First-principles data

When the (10-14) surface plane of rhombohedral NiNb3F18 (R32) is calculated with r2SCAN+rVV10 (remark: about 0.5 eV more on a face of like energy), the semilocal IP is 10.07 eV and the electron affinity (semilocal DFT) is 9.06 eV.
We ran r2SCAN on the (20-21) surface plane of hexagonal TiNiSi (P-62m) and found that its surface energy σ is 2.30 J m⁻².